{"compound": "monoclinic HfO2", "system": "complex formed by Sr at the Hf position and Si at the Hf position (Sr_Hf–Si_Hf)", "method": "HSE06 hybrid DFT", "remark": "some electrons of Si_Hf–Sr_Hf(-4) may be the host's own; some electrons of Si_Hf(-2) may be the host's own", "binding energy (positive if they attract) (Si_Hf(-2) + Sr_Hf(-2) → Si_Hf–Sr_Hf(-4)) [eV]": -0.24}
{"compound": "monoclinic ZrO2", "space_group": "P2_1/c", "system": "complex formed by N at the O position and Al at the Zr position (N_O–Al_Zr)", "method": "HSE06 hybrid DFT", "binding energy (positive if they attract) (Fermi level at mid-gap) [eV]": -0.31, "binding energy (positive if they attract) (Fermi level at the conduction band's bottom) [eV]": -0.31}
{"compound": "low quartz (SiO2)", "system": "complex formed by an interstitial F atom and P at the Si position (F_i–P_Si)", "method": "HSE06 hybrid DFT", "remark": "P_Si–F_i(0) is lower with its parts further apart; F_i can rearrange into a lower defect", "binding energy (positive if they attract) (P_Si(+1) + F_i(-1) → P_Si–F_i(0)) [eV]": 1.12}
{"compound": "β-Ga2O3", "system": "complex formed by Si at the Ga position and Mg at the Ga position (Si_Ga–Mg_Ga)", "method": "HSE06 hybrid DFT", "binding energy (positive if they attract) (Mg_Ga(0) + Si_Ga(+1) → Mg_Ga–Si_Ga(+1)) [eV]": 0.19, "binding energy (positive if they attract) (Mg_Ga(-1) + Si_Ga(+1) → Mg_Ga–Si_Ga(0)) [eV]": 0.50}
{"compound": "wurtzite GaN", "space_group": "P63mc", "system": "Al on Ga's site next to B on Ga's site", "method": "r2SCAN meta-GGA", "binding energy (positive if they attract) (Al_Ga(0) + B_Ga(+1) → Al_Ga–B_Ga(+1)) [eV]": 0.01, "binding energy (positive if they attract) (Al_Ga(0) + B_Ga(0) → Al_Ga–B_Ga(0)) [eV]": -0.06}
{"compound": "Si-I", "system": "complex formed by an interstitial H atom and substitutional B (H_i–B_Si)", "method": "HSE06 hybrid DFT", "binding energy (positive if they attract) (B_Si(-1) + H_i(+1) → B_Si–H_i(0)) [eV]": 0.87}
{"compound": "theta-Al2O3", "system": "complex formed by a vacant O site and F at the O position (Va_O–F_O)", "method": "HSE06 hybrid DFT", "binding energy (positive if they attract) (F_O(+1) + v_O(+2) → F_O–v_O(+3)) [eV]": -0.73, "binding energy (positive if they attract) (F_O(+1) + v_O(0) → F_O–v_O(+1)) [eV]": 0.25, "binding energy (positive if they attract) (F_O(0) + v_O(0) → F_O–v_O(0)) [eV]": 0.83, "binding energy (positive if they attract) (F_O(-1) + v_O(0) → F_O–v_O(-1)) [eV]": 0.74}
{"compound": "4H-SiC", "system": "complex formed by the C self-interstitial and B at the C position (C_i–B_C)", "method": "HSE06 hybrid DFT", "remark": "B_C–C_i(+1) has rearranged away from the named sites", "binding energy (positive if they attract) (B_C(-1) + C_i(+2) → B_C–C_i(+1)) [eV]": 3.52}
{"compound": "HfZrO4", "space_group": "Pc", "system": "F on O's site next to Mg on Hf's site, an ordered alloy", "method": "PBE0", "remark": "the host may rearrange around F_O–Mg_Hf(+1); the host may rearrange around Mg_Hf(0)", "binding energy (positive if they attract) (F_O(+1) + Mg_Hf(0) → F_O–Mg_Hf(+1)) [eV]": 1.29}
{"compound": "anatase (TiO2)", "system": "complex formed by an interstitial H atom and a vacant Ti site (H_i–Va_Ti)", "method": "HSE06 hybrid DFT", "remark": "the host may rearrange around v_Ti–H_i(+1); the host may rearrange around v_Ti(0)", "binding energy (positive if they attract) (Fermi level at the host's own trapped hole's level) [eV]": 0.82}
{"compound": "cubic In2O3", "system": "complex formed by a vacant In site and Zr at the In position (Va_In–Zr_In)", "method": "HSE06 hybrid DFT", "binding energy (positive if they attract) (Zr_In(+1) + v_In(-3) → Zr_In–v_In(-2)) [eV]": 1.53}
{"compound": "diamond-cubic Ge", "space_group": "Fd-3m", "system": "Al on Ge's site next to Sn on Ge's site", "method": "r2SCAN meta-GGA", "binding energy (positive if they attract) (Al_Ge(-1) + Sn_Ge(0) → Al_Ge–Sn_Ge(-1)) [eV]": -0.15}
{"compound": "α-SnO", "space_group": "P4/nmm", "system": "Na on Sn's site next to Na on Sn's site", "method": "HSE06 hybrid DFT", "binding energy (positive if they attract) (Fermi level at the valence band's top) [eV]": -0.15, "binding energy (positive if they attract) (Fermi level at mid-gap) [eV]": -0.15, "binding energy (positive if they attract) (Fermi level at the conduction band's bottom) [eV]": -0.15, "binding energy (positive if they attract) (between neutral defects) [eV]": -0.15}
{"compound": "InGaZnO4", "space_group": "P2/m", "system": "complex formed by N at the O position and Mg at the Zn position (N_O–Mg_Zn), chemically ordered alloy", "method": "HSE06 hybrid DFT", "binding energy (positive if they attract) (Mg_Zn(0) + N_O(0) → Mg_Zn–N_O(0)) [eV]": -0.16, "binding energy (positive if they attract) (Mg_Zn(0) + N_O(-1) → Mg_Zn–N_O(-1)) [eV]": -0.08}
{"compound": "GaSb-I", "system": "complex formed by Zn at the Ga position and Zn at the Ga position (Zn_Ga–Zn_Ga)", "method": "r2SCAN meta-GGA", "binding energy (positive if they attract) (Zn_Ga(-1) + Zn_Ga(-1) → Zn_Ga–Zn_Ga(-2)) [eV]": -0.22}
{"compound": "2H-AlN", "system": "complex formed by Ge at the Al position and Ga at the Al position (Ge_Al–Ga_Al)", "method": "HSE06 hybrid DFT", "binding energy (positive if they attract) (Ga_Al(0) + Ge_Al(+1) → Ga_Al–Ge_Al(+1)) [eV]": 0.02, "binding energy (positive if they attract) (Ga_Al(0) + Ge_Al(-1) → Ga_Al–Ge_Al(-1)) [eV]": 0.02}
{"compound": "zircon (ZrSiO4)", "system": "oxygen divacancy (Va_O–Va_O)", "method": "HSE06 hybrid DFT", "binding energy (positive if they attract) (v_O(+2) + v_O(+2) → v_O–v_O(+4)) [eV]": 0.98, "binding energy (positive if they attract) (v_O(0) + v_O(+1) → v_O–v_O(+1)) [eV]": 1.26, "binding energy (positive if they attract) (v_O(0) + v_O(0) → v_O–v_O(0)) [eV]": 0.35, "binding energy (positive if they attract) (v_O(-1) + v_O(-1) → v_O–v_O(-2)) [eV]": 0.41, "binding energy (positive if they attract) (v_O(-2) + v_O(-1) → v_O–v_O(-3)) [eV]": 0.20}
{"compound": "sinoite (Si2N2O)", "system": "complex formed by F at the O position and Al at the Si position (F_O–Al_Si)", "method": "HSE06 hybrid DFT", "remark": "the host may rearrange around F_O(0)", "binding energy (positive if they attract) (between neutral defects) [eV]": 5.30}
{"compound": "rhombohedral perovskite LaAlO3", "system": "complex formed by a vacant La site and Mg at the Al position (Va_La–Mg_Al)", "method": "r2SCAN meta-GGA", "binding energy (positive if they attract) (Mg_Al(-1) + v_La(-2) → Mg_Al–v_La(-3)) [eV]": -0.19, "binding energy (positive if they attract) (Mg_Al(-1) + v_La(-3) → Mg_Al–v_La(-4)) [eV]": -0.33}
{"compound": "2H-WSe2", "system": "complex formed by a vacant W site and P at the Se position (Va_W–P_Se)", "method": "r2SCAN meta-GGA", "remark": "P_Se–v_W(0) can rearrange into a lower defect; P_Se–v_W can rearrange into a lower defect", "binding energy (positive if they attract) (P_Se(0) + v_W(0) → P_Se–v_W(0)) [eV]": 0.53}